Calculated properties

M05 predicts that ZnS (space group R3m) (on the lattice of ZnSe) has a computed smallest direct gap of 3.424 eV. When unstrained ZnS (zincblende, F-43m) is measured, the band gap is 3.66 eV (300 K).

PBE0 gives Sc2GeTe4 (space group Fd-3m, no. 227) a computed smallest direct gap of 1.531 eV.

evGW@r²SCAN gives In2Ba3As2P2 (space group Cm, no. 8) (biaxially strained by -0.75% in the (001) plane) a computed smallest direct gap of 1.080 eV.

HSE06 hybrid DFT predicts that CaTiNb2O8 (space group I-4m2) (on the lattice of CaZrNb2O8) has a computed smallest direct gap of 3.181 eV and a median energy of the optical transitions of 8.129 eV.